Computed values

When a regular aluminum–oxygen bond near the interface of Al2O3 on germanium(001) (0.9 Å into the amorphous Al2O3 from interface 1, the upper (001) face of Ge against Al2O3, total charge 0, reaction: Al-O + HF → Al-F + H-O) is calculated with RPBE (remark: one path at one site in one model; a route with other bond changes is lower; not checked against measurements), the apparent activation energy relative to the separated neutral site and gas-phase HF is 1.12 eV.
We ran HSE06 on r²SCAN geometries on an O atom (bonded to 3 Ga; 3.09 Å from the defect) at interstitial H (charge +1; as a hydroxyl; nearest metals Ga at 2.4 Å, Ga at 2.5 Å, Ga at 2.6 Å, Ga at 2.8 Å and Ga at 3.1 Å) in amorphous indium gallium oxide with an atomic In:Ga ratio of 1:5 (remark: such values missed their lab check; a learned potential made the glass; includes a lasting rearrangement of the glass) and found that its ¹⁷O quadrupole coupling C_Q (eQV_zz/h) is 7.41 MHz.
When the Ga impurity on the (111) surface of cubic copper (Cu) (space group Fm-3m, cubic) (unreconstructed, with the B step (close-packed, with a triangular microfacet), on the vicinal (332) surface with terraces 11.7 Å wide, one Ga per 7.6 Å of step, with Ga as an adatom on the terrace, in an hcp hollow) is calculated with GGA-PBEsol (remark: not checked against measurements; on a coarse k-mesh), the relative energy ΔE with respect to the preferred terrace adatom site is 0.00 eV.
When interstitial oxygen in amorphous indium zinc oxide (In:Zn = 2:1) (mean over 4 sites with 2 In + 2 Zn around the defect's anion) is calculated with HSE06 (remark: a learned potential made the glass; not checked against measurements; it may sooner change its charge at most sites; a lower hop is often missed), the lowest single-hop barrier (charge -2, the spare oxide ion moves on) is 0.90 eV.